DFT (r2SCAN) gives CsTlV2O6 (C2/c) a ΔH_f of -2.3 eV/atom. r2SCAN+U shifted to the HSE06 gap predicts that the lithium titanium molybdenum oxide LiTiMoO4 (No. 63) has an index of refraction along a at a wavelength of 589 nm of 2.22, a refractive index along the b axis at 589 nm of 2.37 and a real part of the refractive index for E ∥ c at 589 nm of 2.32. DFT (r2SCAN) gives MgNbIrZn (F-43m) a calculated E_g^dir (with SOC) of 1.21 eV. r2SCAN+rVV10 predicts that C9H8O4S (No. 2) has an incompressibility of 16 GPa. DFT (r2SCAN) predicts that BaPt2AlSn intermetallic (No. 11) has a (ρλ)_max (worst transport axis) of 24.4 ×10⁻¹⁶ Ω m². DFT (r2SCAN) predicts that Ru4RhPt4 intermetallic (No. 139) has a (ρλ)_max (worst transport axis) of 8.51 ×10⁻¹⁶ Ω m². r2SCAN+rVV10 predicts that PdSn6Bi2 intermetallic (No. 189) has a Pd-4d N(E_F) per eV per Pd atom of 0.18, a Sn-5s N(E_F) per eV per Sn atom of 0.085, a Sn-5p N(E_F) per eV per Sn atom of 0.30, a Bi-6s N(E_F) per eV per Bi atom of 0.057 and a Bi-6p N(E_F) per eV per Bi atom of 0.45. DFT (r2SCAN) gives spurrite CCa5O11Si2 an elastic modulus c11 of 174 GPa, an elastic modulus c12 of 35.9 GPa, an elastic modulus c13 of 61.9 GPa, an elastic modulus c22 of 145 GPa, an elastic modulus c23 of 41.5 GPa and an elastic modulus c33 of 168 GPa. DFT (r2SCAN) gives the chromium palladium telluride CrPd5Te (No. 123) an elastic modulus c11 of 181 GPa, an elastic modulus c12 of 115 GPa, an elastic modulus c13 of 126 GPa, an elastic modulus c33 of 186 GPa, an elastic modulus c44 of 65.4 GPa and an elastic modulus c66 of 59.1 GPa. DFT (r2SCAN) gives the zirconium titanium boride ZrTi2B6 (No. 191) an average QTAIM charge of Zr of 1.66 e, an average QTAIM charge of Ti of 1.53 e and an average QTAIM charge of B of -0.79 e. r2SCAN+U predicts that the sodium uranium fluoride Na3UF7 (No. 8) has an absolute value of the spin moment μ_S at the U site (SOC included) of 1.57 Bohr magnetons and a net spin moment μ_S from a spin-orbit calculation of 1.90 μB per formula unit. DFT (r2SCAN) predicts that Pd5Bi intermetallic (No. 67) has a plasma energy ħω_p of 3.78 eV, a square root of the mean-square Fermi velocity of 4.01 ×10⁵ m/s, a ρλ of 15.2 ×10⁻¹⁶ Ω m², a minimum plasma frequency of 3.57 eV, a Drude plasma energy (maximum over directions) of 4.13 eV and a ρ_0λ along the best axis of 13.0 ×10⁻¹⁶ Ω m². DFT (r2SCAN) predicts that the rubidium beryllium hydride Rb2BeH4 (No. 62) has a V/N of 17 A^3/atom. r2SCAN+U predicts that Sr2CoTiO6 (Fm-3m) has an incompressibility of 185 GPa. DFT (r2SCAN) gives Cs2Na3TlO4 (P21/c) a main component V_zz of the EFG tensor at Tl of 13.2 ×10²¹ V/m² and a (V_xx − V_yy)/V_zz at the Tl site of 0.26. DFT (r2SCAN) predicts that V2Ni8Rh intermetallic (No. 12) has a total magnetic moment per atom of 0.2 μB per atom.